DFT results

Formula & Space group & Case & Functional & Result \\
\hline
rutile GeO$_{2}$ & - & substitutional silicon on the oxygen site (Si$_{O}$) & DD-RSH-CAM & distance between Si and its nearest neighbor O in the +6 charge state 1.67 Å; Si dopant offset from the lattice site at q = +6 1.56 Å \\
cubic Sc$_{2}$O$_{3}$ & Ia-3 & substitutional silicon on the oxygen site (Si$_{O}$) & HSE06 & distance between Si and its nearest neighbor O in the 0 charge state 1.78 Å; Si dopant offset from the lattice site at q = 0 1.16 Å; distance between Si and its nearest neighbor O in the -1 charge state 1.89 Å; Si dopant offset from the lattice site at q = -1 1.07 Å; distance between Si and its nearest neighbor Sc in the -2 charge state 2.36 Å; Si dopant offset from the lattice site at q = -2 0.76 Å \\
MgZnO$_{2}$ & Pmc2$_{1}$ & substitutional silicon on the magnesium site (Si$_{Mg}$), an ordered alloy & r²SCAN & distance between Si and its nearest neighbor O in the +2 charge state 1.66 Å; Si dopant offset from the lattice site at q = +2 0.03 Å \\